{"formula": "a-InGaO (In:Ga = 1:1)", "case": "In atom (bonded to 5 O at 2.07 to 2.28 Å), defect-free, quenched sample 7", "xc": "r2SCAN meta-GGA", "remark": "such values missed their lab check, which had only other elements; a learned potential made the glass", "¹¹⁵In quadrupole coupling C_Q (eQV_zz/h) [MHz]": 159, "asymmetry parameter η of the electric field gradient tensor": 0.81}
{"formula": "a-InGaO (In:Ga = 3:1)", "case": "In atom (with a share of the trapped electrons; neighbours O at 2.11, 2.21, 2.23 and 2.24 Å; nearest metal In at 2.81 Å; 2.28 Å from the defect) at an O vacancy holding one H (charge -1; as H on metal; the missing O was bonded to 4 In; nearest metals In at 2.0 Å, In at 2.3 Å, In at 2.3 Å, In at 2.3 Å and In at 3.6 Å)", "xc": "r2SCAN meta-GGA", "remark": "such values missed their lab check, which had only other elements; a learned potential made the glass; it may ionize in a larger cell; metals trap two of the electrons, and in HSE06 such forms are almost never as stable as charge +1; the sign means little, as η is near 1", "¹¹⁵In quadrupole coupling C_Q (eQV_zz/h) [MHz]": -304, "asymmetry parameter η of the electric field gradient tensor": 0.91}
{"formula": "a-InGaO (In:Ga = 2:1)", "case": "In atom (bonded to 6 O; 2.72 Å from the defect) at an O vacancy holding two H (charge +2; as one H on metal and a hydroxyl; the missing O was bonded to 2 In and 1 Ga; nearest metals Ga at 1.9 Å, In at 2.2 Å, In at 2.2 Å, In at 3.4 Å and In at 3.7 Å)", "xc": "LAK on r2SCAN geometries", "remark": "such values missed their lab check, which had only other elements; a learned potential made the glass", "¹¹⁵In quadrupole coupling C_Q (eQV_zz/h) [MHz]": 274}
{"formula": "a-InZnO (In:Zn = 2:1)", "case": "In atom (bonded to 6 O; 3.72 Å from the defect) at an O vacancy with one H 3.7 Å away (charge -1; as H on metal; the missing O was bonded to 1 In and 2 Zn; the metals nearest to the vacant site are Zn at 1.7 Å, In at 1.8 Å, Zn at 1.8 Å, Zn at 3.0 Å and In at 3.4 Å)", "xc": "r2SCAN meta-GGA", "remark": "such values missed their lab check, which had only other elements; a learned potential made the glass; it may ionize in a larger cell; metals trap two of the electrons, and in HSE06 such forms are almost never as stable as charge +1", "¹¹⁵In quadrupole coupling C_Q (eQV_zz/h) [MHz]": 188, "asymmetry parameter η of the electric field gradient tensor": 0.43}
{"formula": "a-InZnO (In:Zn = 5:1)", "case": "In atom (bonded to 6 O; 3.90 Å from the defect) at an O vacancy (charge +2; the missing O was bonded to 1 In and 2 Zn; nearest metals In at 2.2 Å, Zn at 2.3 Å, Zn at 2.5 Å, In at 3.2 Å and In at 3.7 Å)", "xc": "HSE06 on r2SCAN geometries", "remark": "such values missed their lab check, which had only other elements; a learned potential made the glass", "¹¹⁵In quadrupole coupling C_Q (eQV_zz/h) [MHz]": 349}
{"formula": "a-InZnO (In:Zn = 1:2)", "case": "In atom (bonded to 6 O at 2.09 to 2.32 Å), defect-free, quenched sample 5", "xc": "HSE06 on r2SCAN geometries", "remark": "such values missed their lab check, which had only other elements; a learned potential made the glass", "¹¹⁵In quadrupole coupling C_Q (eQV_zz/h) [MHz]": -237}
{"formula": "amorphous 4:1:1 indium-gallium-zinc oxide", "case": "In atom (bonded to 5 O; 3.97 Å from the defect) at an O vacancy (charge 0; the missing O was bonded to 3 In and 2 Zn; nearest metals In at 1.5 Å, In at 2.3 Å, In at 2.4 Å, Zn at 2.4 Å and Zn at 2.5 Å)", "xc": "HSE06 on r2SCAN geometries", "remark": "such values missed their lab check, which had only other elements; a learned potential made the glass", "¹¹⁵In quadrupole coupling C_Q (eQV_zz/h) [MHz]": -167}
{"formula": "a-InGaO (In:Ga = 1:2)", "case": "In atom (bonded to 5 O; to 6 O without the defect; 3.90 Å from the defect) at interstitial H (charge -1; as H on metal; nearest metals Ga at 1.5 Å, Ga at 2.8 Å, Ga at 3.0 Å, Ga at 3.3 Å and In at 3.4 Å)", "xc": "HSE06 on r2SCAN geometries", "remark": "such values missed their lab check, which had only other elements; a learned potential made the glass; usually not the lowest form at this charge", "¹¹⁵In quadrupole coupling C_Q (eQV_zz/h) [MHz]": 314}